RuCo4Ni2 (I4mm), (100) surface, 5.0 Å film
functional: r2SCAN
remark: doubtful: the cells may differ in a second way, such as a distortion that only some of them made, so their differences needn't come from the stated change
electron work function: 4.73 eV

Ti₃FeN(110) surface (Cmcm), t_film = 5.7 Å
functional: r2SCAN+rVV10
electron work function: 3.09 eV

Mg₂Pd₃Zn(110) surface (P4/mmm), t_film = 4.2 Å
functional: WC
electron work function: 4.14 eV

ZrCuAl(112̄0) surface (P6̄m2), t_film = 8.4 Å
functional: WC
electron work function: 3.89 eV

MoCo3Al2 (P4/mmm), (110) surface, 7.7 Å film
functional: r2SCAN
electron work function: 4.76 eV

Cr₅Al(010) surface (Cmmm), t_film = 12.1 Å
functional: r2SCAN
remark: doubtful
electron work function: 4.65 eV

YbPdZn(001) surface (Pnma), t_film = 15.6 Å
functional: N12
electron work function: 2.55 eV

HfTiGe₄(010) surface (Amm2), t_film = 5.6 Å
functional: AM05
remark: doubtful: the cells may differ in a second way, such as a distortion that only some of them made, so their differences needn't come from the stated change
electron work function: 4.18 eV

Zr₂ZnAl, (010) slab, thickness ≈ 8 Å, indices referred to the ordered cell
functional: optPBE-vdW
electron work function: 3.55 eV

BiO₂ (bismuth dioxide) (C2/c), (001) surface plane, t_film = 11.9 Å
functional: PBEsol+D3(BJ)
electron work function: 6.29 eV

Mg2ZrIr3 (Cmmm), (010) surface, 6.7 Å film
functional: r2SCAN
electron work function: 4.53 eV

Ru₂Co₂NiSi₁₀, (110) slab, thickness ≈ 9 Å, indices referred to the ordered cell
functional: HSE06
remark: doubtful: this k-mesh is coarse for a metal
electron work function: 4.97 eV

Sc₂Ni₂In, (100) slab, thickness: approx. 7 Å, indexing: ordered cell, substitution: Pd for outermost Ni
functional: PBEsol
electron work function: 3.54 eV

CrIr4 (I4/m), (001) surface, 9.4 Å film
functional: r2SCAN
electron work function: 5.26 eV

Ti5Te (Cmmm), (100) surface, 4.0 Å film
functional: LDA
electron work function: 3.85 eV

Ti₆Sn₂O(111) surface (Fm3̄m), t_film = 4.8 Å
functional: LDA
electron work function: 4.19 eV